Calculated properties

According to PBE, orthorhombic Ta$_{2}$NbSi$_{6}$ (space group C222) has a bulk modulus of 182 GPa.
According to PET-OMat-S (machine-learned potential), trigonal Hf$_{3}$CN$_{2}$ (space group P$\bar{3}$m1) has a bulk modulus of 244 GPa.
At the MACE-MPA-0 (machine-learned potential) level, orthorhombic Co$_{4}$HfZrSi$_{4}$ (space group Cmmm) shows a bulk modulus of 189 GPa.
At the MACE-MPA-0 (machine-learned potential) level, monoclinic Cs$_{5}$RbAu$_{2}$Ge$_{8}$ (space group Pm) shows a bulk modulus of 16 GPa.
At the PBE level, orthorhombic ordered Ga$_{0.8}$Al$_{0.2}$Sb (space group Imm2) shows a bulk modulus of 45 GPa.
According to GFN1-xTB (tight binding), GaAl2P3 (space group Imm2) has a bulk modulus of 66 GPa.
At the MACE-MPA-0+D3(BJ) (machine-learned potential) level, W2MoS3Se3 (space group Cm) shows a bulk modulus of 66 GPa.
According to PBEsol, rhombohedral BaPbS$_{2}$ (space group R$\bar{3}$m) has a bulk modulus of 53 GPa.
As measured, AgInSe2 (chalcopyrite, I-42d) has a bulk modulus of 42 GPa. At the MACE-MPA-0 (machine-learned potential) level, AgInSe2 (space group P3m1) shows a bulk modulus of 41 GPa.
According to PBE, tetragonal YScP$_{2}$O$_{8}$ (space group I$\bar{4}$m2) has a bulk modulus of 142 GPa.
According to r²SCAN+D3(BJ), trigonal InAlSbAs (space group P3m1) has a bulk modulus of 59 GPa.
At the PET-OMAD-S (machine-learned potential) level, Ti2HfCN2 (space group I4/mmm) shows a bulk modulus of 256 GPa.